Computed values

[DFT-PBEsol] Al2RuTi3N2 (space group P3m1, No. 156): elastic constant C33 = 301.6 GPa, elastic constant C44 = 105.3 GPa, Poisson's ratio (Hill average) = 0.249, longitudinal speed of sound in a polycrystal = 7.484 km/s, transverse speed of sound in a polycrystal = 4.324 km/s, elastic Debye temperature = 609.1 K
[DFT-HSE06] CoGeN2 (space group P6_3/mmc, No. 194): elastic constant C33 = 624.5 GPa, elastic constant C44 = 92.75 GPa, Poisson's ratio (Hill average) = 0.348, longitudinal speed of sound in a polycrystal = 6.882 km/s, transverse speed of sound in a polycrystal = 3.326 km/s, elastic Debye temperature = 515.2 K
[DFT-PBEsol] Cu3Ni2Zn (space group P6/mmm, No. 191): elastic constant C33 = 304.0 GPa, elastic constant C44 = 54.10 GPa, Poisson's ratio (Hill average) = 0.313, longitudinal speed of sound in a polycrystal = 5.368 km/s, transverse speed of sound in a polycrystal = 2.799 km/s, elastic Debye temperature = 402.6 K
[DFT-PBEsol] CoHf2 (space group I4/mcm, No. 140): elastic constant C33 = 217.8 GPa, elastic constant C44 = 34.77 GPa, Drude plasma energy (mean over directions) = 3.253 eV, Drude plasma energy (in the basal plane) = 3.221 eV, Drude plasma energy (along c) = 3.314 eV, resistivity times mean free path, ρλ (mean over directions) = 13.22 10⁻¹⁶ Ω m²